First-principles data

compound  space group  theory  result
orthorhombic BiSbSe3  Pnma  r²SCAN+rVV10  electron band mass 0.43 m_0
IrCoSr$_3$O$_6$  C2/c  r²SCAN+U  avg. Bader charge (Sr) 1.59 e; avg. Bader charge (Co) 1.30 e; avg. Bader charge (Ir) 1.61 e; avg. Bader charge (O) -1.28 e
Al$_2$PdIr$_2$CrTi$_2$  P$\bar{4}$m2  r2SCAN  magnetisation μ$_{0M}$ 0.13 T; P(E$_F$) -43 %
Mn$_4$CsO$_8$  C2/m  r²SCAN+U  calculated VBM–CBM gap 0.59 eV
In$_5$Pt$_2$Y$_4$  P2/m  r2SCAN  spectral position of the reflectivity minimum 390 nm; minimum reflectance of the dip 47 %
Mo$_2$W$_3$Mg$_5$Sr$_{10}$O$_{30}$  I4/m  r2SCAN  W 5d PDOS per atom integrated over occupied states 3.1; barycentre of the filled part of the W 5d band referenced to the valence band edge E$_v$ -4.18 eV; Mo 4d PDOS per atom integrated over occupied states 3.3; barycentre of the filled part of the Mo 4d band referenced to the valence band edge E$_v$ -4.19 eV; O 2p PDOS per atom integrated over occupied states 5.1; barycentre of the filled part of the O 2p band referenced to the valence band edge E$_v$ -2.05 eV
GdCsTe$_4$  P4/nbm  r²SCAN+rVV10  total magnetic moment per atom 0.00 μ_B/atom
Zn$_2$BiSbO$_6$  R3  r2SCAN  volume 13.2 Å³/atom
YSF  P63/mmc  r2SCAN  hole effective mass in the ab plane 0.73 m_0; hole effective mass along the c axis 2.5 m_0
Hf$_2$O$_9$As$_2$  C2/m  r2SCAN  avg. Bader charge (Hf) 2.80 e; avg. Bader charge (As) 2.92 e; avg. Bader charge (O) -1.27 e
SrLaSe2F  P4/nmm  r²SCAN+rVV10  volume 26.3 Å³/atom
La2P4O13  C2221  r2SCAN  hole effective mass along the a axis 1.9 m_0; hole effective mass along the c axis 20 m_0
Ga$_2$BaSi$_2$O$_8$  C2/c  r2SCAN  elastic tensor component C$_{46}$ -3.6 GPa
Sr2RhHfO6  C2/m  r2SCAN  avg. Bader charge (Sr) 1.63 e; avg. Bader charge (Rh) 1.67 e; avg. Bader charge (Hf) 2.63 e; avg. Bader charge (O) -1.26 e
Ga$_3$Ag$_2$  Fdd2  r2SCAN  interband part of Im ε(ω) at a photon energy of 3 eV 10; interband part of Im ε(ω) at a photon energy of 5 eV 2.9
CrTaP  P4/nmm  r2SCAN  DOS(E$_F$) 0.39 per eV per atom